{"compound": "dicalcium germanate", "space_group": "Fd3̄m", "method": "r2SCAN+rVV10", "interband spacing to the next-higher band at the electron band edge [eV]": 2.98, "minimum splitting between the top two valence bands near the VBM [eV]": 0.00, "mh* along the lightest direction [m_0]": 3.57, "hole effective mass in the heaviest direction [m_0]": 3.57, "absolute VBM offset between spin channels [eV]": 0.00, "splitting between the top two valence bands at the VBM [eV]": 0.03}
{"compound": "HfTaN₂", "space_group": "Pbcm", "system": "O interstitial defect (Oᵢ)", "method": "r2SCAN", "single-atom oxygen binding energy in the host [eV]": 0.61, "volume change on inserting one O atom [Å3]": 10.9, "change in total cell magnetisation on addition of one oxygen atom [μ_B]": 0.00}
{"compound": "LuCoC2", "space_group": "Amm2", "method": "r2SCAN", "net spin moment [μB per atom]": 0.00}
{"compound": "InAlSe₃", "space_group": "P6₁", "method": "r2SCAN", "net spin moment [μB per atom]": 0.00}
{"compound": "Ge2N3H", "space_group": "Cmc21", "method": "r2SCAN+rVV10", "position of the hole polaron level relative to the valence band edge [eV]": 1.07, "self-trapped hole (STH) binding energy [eV]": 0.32}
{"compound": "(0001) Rb₆PdGe₂ surface", "space_group": "R3̄m", "method": "r2SCAN", "surface energy per unit area [J m⁻²]": 0.14}
{"compound": "YNi₃Ge₂", "space_group": "P6/mmm", "method": "r2SCAN", "volumetric mass density [g/cm³]": 7.72, "formation energy ΔEcp relative to the most competing phases [meV per atom]": 89, "E_coh [eV per atom]": 4.84, "DOS(EF) [per eV per atom]": 0.66}
{"compound": "Sr₆ScCr(BO₃)₆", "space_group": "R3̄", "method": "HSE06", "calculated Eg (direct) [eV]": 5.48, "volumetric mass density [g/cm³]": 4.23, "formation energy ΔEcp relative to the most competing phases [meV per atom]": -9}